α-quartz O₂Si (space group No. 154), defect pair of an As dopant on a Si site and an As dopant on a Si site (As_Si–As_Si), charge +1, spin 1/2, about C1 symmetry, nucleus: O with 1 Si at 1.66 Å and 1 As at 1.68 Å, 4.41 Å from the atom with the most spin by DD-PBE0 on HSE06 geometries (remark: this charge is never the stable one) => Fermi contact hyperfine coupling a_iso of ¹⁷O -5.67 MHz, electron–nuclear dipolar coupling constant T for ¹⁷O (A∥ = A_iso + 2T) -2.43 MHz, ¹⁷O CQ -8.59 MHz, integrated spin magnetization in the atom's Voronoi volume 0.012 electrons
OH-terminated m-ZrO₂(1̄11) (4.5 bridging OH nm⁻²), O atom (in C4H10O3P; bonded to P; accepting an H bond from O) of reacted BuPO3H2 (split into C4H10O3P (on Zr) and H (on O)), coverage 0.75 per nm² by r²SCAN+rVV10 (remark: other products may be lower) => O-P bond distance 1.50 Å, H-to-acceptor distance in the hydrogen bond received from oxygen 1.63 Å, height h above the top non-H atom of the adsorbate-free slab 1.7 Å
gadolinium–scandium co-doped tetragonal Hf₀.₅Zr₀.₅O₂ (P42/nmc), on 3.12% and 3.12% of cation sites respectively, with 1.56% of O sites vacant as compensation, stress-free, one quasi-random Hf15Zr15GdScO63 cell by HSE06 on r²SCAN+rVV10 geometries (remark: not checked against measurements; 4f levels left out) => calculated band gap Eg (counting any defect levels) 5.7 eV
GaN, Li dopant on a Ga site (Li_Ga), charge 0, spin 1, about Cs symmetry, nucleus: Li with 4 N at 1.91 to 2.33 Å, part of the defect, 2.25 Å from the atom with the most spin by r²SCAN on HSE06 geometries => ⁷Li isotropic hyperfine coupling constant -8.91 MHz, b(⁷Li) in A∥ = a + 2b -1.13 MHz, ⁷Li quadrupolar coupling constant CQ 0.39 MHz, integrated spin magnetization in the atom's Voronoi volume 0.044 electrons
reaction Ir(C₂H₅)Cl₂* + H* → IrCl₂* + C₂H₆* on the Ir(111) surface by RPBE//rev-vdW-DF2 => activation barrier from reactants adsorbed at infinite separation 0.57 eV
decomposition of surface-bound N₂H₄ to surface-bound NH₂NH and H on Mo(110) with 1.7 coadsorbed (CH₃)₃CN per nm², 1.75 nm² cell by harmonic transition-state theory on optB88-vdW//rev-vdW-DF2 (remark: the same calculation in rev-vdW-DF2 missed its lab check on clean surfaces' barriers; any barrier to entering the layer is left out) => log₁₀ of the reaction probability per gas-surface collision at 300 °C, without blocking by the layer 0.0
Si, defect pair of a substitutional In atom and Na in an interstitial position (In_Si–Naᵢ), charge 0, atom: Si with 3 Si at 2.33 to 2.40 Å, 1 In at 2.61 Å and 1 Na at 2.81 Å, 2.6 Å from the defect by r²SCAN ΔSCF (remark: such values missed their lab check; one k-point can split like atoms by about 0.3 eV; the frozen core may make Si's shifts 10 to 20% too large) => Si 2p XPS chemical shift relative to the defect-free host -0.44 eV, initial-state term of ΔEB(Si 2p) (defective minus perfect crystal) -0.37 eV, final-state term of the Si 2p CLS (referenced to the defect-free bulk) -0.07 eV
a-Si₃N₄ surface bearing 4.3 NH₂ groups and 4.3 NH groups per nm², SnCl4 adsorbed, 1.16 nm² cell by transition-state theory on ωB97M-V//r²SCAN+rVV10 (remark: not checked against measurements; one patch of a glass that a learned potential made; the slab has a lower form) => Arrhenius activation energy of molecular desorption at 250 °C 1.44 eV, 150 °C rate constant for desorption as the intact molecule, as log10(k/s⁻¹) 0.7, 250 °C rate constant for desorption as the intact molecule, as log10(k/s⁻¹) 4.0, 350 °C rate constant for desorption as the intact molecule, as log10(k/s⁻¹) 6.2, 450 °C rate constant for desorption as the intact molecule, as log10(k/s⁻¹) 7.8